Calculations on a neutral native N interstitial (N_i) in ordered In0.6Ga0.4N (Cm, No. 8) (30-atom supercell) with LDA (remark: doubtful: the moment doesn't fit the electron count, so bands are partly filled on this k-mesh) yield a net spin moment of the cell of 1.125 μB and a largest spin moment on one atom of 0.497 μB.
With WC, we obtain for a vanadium substitutional on Si in TiSiO4 (F-43m, No. 216) (1/4 substitution) a net spin moment of the cell of 1 μB and a largest spin moment on one atom of 0.720 μB.
Calculations on a neutral As vacancy defect (Vac_As) (site 3 of 4) in ordered AlP0.375As0.5Sb0.125 (Pm, No. 6) (64-atom supercell) with PBEsol yield a net spin moment of the cell of 1 μB and a largest spin moment on one atom of 0.137 μB.
Calculations on a S substitutional on O (S_O) (site 1 of 4) in MgNiP2O7 (C2, No. 5) (1/21 substitution) with WC yield a net spin moment of the cell of 6 μB and a largest spin moment on one atom of 1.631 μB.
With N12, we obtain for a N substitutional on O (N_O) (site 3 of 3) in CuTiO3 (P-1, No. 2) (1/18 substitution) a net spin moment of the cell of 1.001 μB and a largest spin moment on one atom of 0.490 μB.
With PBEsol+SOC, we obtain for a Ti substitutional on In (Ti_In) in InGaAlSb3 (P2, No. 3) (1/4 substitution) a net spin moment of the cell of 0.992 μB, a largest spin moment on one atom of 0.798 μB and a largest orbital moment on one atom, in size of 0.038 μB.
With r²SCAN+rVV10, we obtain for Co substituting for Mg in MgCN2 (R-3m) (1 in 16) a net spin moment of the cell of 3 μB and a largest spin moment on one atom of 2.601 μB.
Calculations on Li substituting for Cu in SrCuF4 (I4/mcm) (1 in 4) with PBEsol+SOC (remark: doubtful) yield a net spin moment of the cell of 0.364 μB, a largest spin moment on one atom of 0.549 μB and a largest orbital moment on one atom, in size of 0.028 μB.
Calculations on a Ni substitutional on Pt (Ni_Pt) (site 3 of 3) in Pt5Au (P4/mmm, No. 123) (20% Ni doping) with HSE06 (remark: doubtful) yield a net spin moment of the cell of 2.115 μB.
With PBEsol, we obtain for a neutral Rh vacancy in a sheet of RhGaSe3 (20-atom cell) (remark: doubtful: the cell, or its vacuum, may be too small for this result) a net spin moment of the cell of 0.105 μB and a largest spin moment on one atom of 0.021 μB.
Calculations on a Sc substitutional on Sr (Sc_Sr) in Sr3Al3Ge2SbO14 (P321, No. 150) (1/6 substitution) with r2SCAN yield a net spin moment of the cell of 1 μB and a largest spin moment on one atom of 0.176 μB.
With r2SCAN, we obtain for a Zn substitutional on Ni (Zn_Ni) in double perovskite Sr2NiWO6 (I4/m, No. 87) (1/4 substitution) a net spin moment of the cell of 6 μB and a largest spin moment on one atom of 1.689 μB.